Simulation summary

We ran hybrid DFT (HSE06) on MgSeO4 (I-4, no. 82) (under biaxial strain of +0.75% in the (001) plane) and found that its theoretical direct band gap is 6.294 eV.

When zirconium tin platinum sulfide (Zr2Sn2PtS10) (P-3m1, no. 164) is calculated with rVV10, the frequency of the lowest Γ-point optical mode (negative values denote imaginary frequencies) is 15.66 cm^-1.

We ran DFT (r2SCAN) on Pb2Zn2STe3 (Pm, no. 6) and found that its harmonic average of the effective mass of holes over crystal directions is 0.422 m₀.

When AgBrCl (P21/m) (+2% uniaxial strain along [010]) is calculated with vdW-DF3-opt2, the theoretical band-gap energy is 0.00 eV.

We ran DFT-PBEsol on barium zinc copper phosphide (BaZnCu2P2) (P-3m1, no. 164) and found that its V/N is 17.4 A^3/atom.

We ran DFT (LDA) on barium gold oxide (BaAuO2) (C2/m, no. 12) (remark: doubtful: it includes the strain energy of another functional's geometry) and found that its E_form is -1.81 eV/atom.

We ran DFT (r2SCAN) on Ga2S2Te (I41md, no. 109) (under uniaxial strain of +3% in the [100] direction, other dimensions fixed) and found that its static dielectric constant is 8.4.

When rock salt GaN (Fm-3m, no. 225) is calculated with DFT-PBEsol, the mean phonon thermal conductivity κ_ph at a temperature of 300 K is 9.540 W/m·K and the average κ_L at room temperature (isotopically pure) is 9.600 W/m·K. Experiment gives GaN (P63mc) a thermal conductivity of 2.3 W/(cm K) (bulk).

We ran DFT-PBEsol on Rb3TlSi2Se6 (P1, no. 1) and found that its E_form is -0.84 eV/atom.

We ran HISS on TeS2 (Fdd2, no. 43) and found that its theoretical direct band gap is 2.822 eV.

When ordered Cd0.5Zn0.5Te (Pmc21, no. 26) is calculated with OFR2, the V/N is 30.9 A^3/atom.

When Cd5SSe2Te2 (R3m) is calculated with DFT (r2SCAN) (remark: without LO-TO splitting), the highest Γ-point phonon frequency is 212 cm^-1.